DFT results

compound  system  method  remark  result
low-cristobalite SiO2(101) with surface chlorine at an areal density of 4.9 nm⁻²  surface Si atom (bonded to 3 O, and to O of the adsorbate; 2.4 Å below the adsorbate-free surface's top heavy atom) beside reacted O3 (turned into ClO3 (with Cl from the slab, on Si)), surface concentration Γ = 0.61 nm⁻²  PBEsol ΔSCF on r2SCAN+rVV10 geometries  its lab check passed, but had no case like this; other products may be lower  binding energy E_b of the silicon 2p3/2 level with respect to the vacuum level of the surface without adsorbates (calibrated to one measured line) 108.69 eV; ΔBE(Si 2p3/2) vs. the substrate peak -0.09 eV
aminated monoclinic HfO2(001) with 3.8 bridging NH2 and 3.8 bridging OH per nm²  band of the antisymmetric N-H stretch of NH2 bonded to two Hf (one mode per cell) at the reacting site before the step N-H* + SiMe3(NMe2) → N-SiMe3* + HNMe2, simulation cell of 1.1 nm²  PBEsol  -  mean bond length ⟨r⟩ of the stretching bonds 1.024 Å